{"formula": "Ni2ZnBa3O6", "sg": "C2, monoclinic", "xc": "HSE06", "mean distance from Zn to its 4 nearest neighbours [Å]": 1.971, "mean distance from Ni to its 4 nearest neighbours [Å]": 1.964}
{"formula": "Nb3Pd2", "sg": "I4/mmm", "case": "(101) surface, 8.3 Å film", "xc": "r2SCAN", "surface energy [J/m2]": 2.39}
{"formula": "ZnPb3STe3", "sg": "Amm2, orthorhombic", "xc": "PBEsol", "formation energy [eV/atom]": -0.35}
{"formula": "ordered Mg0.75Zn0.25Ga", "sg": "P-1, triclinic", "case": "neutral Mg antisite on the Ga site, 32-atom cell, from the pure elements", "xc": "r2SCAN", "formation energy [eV]": 0.14}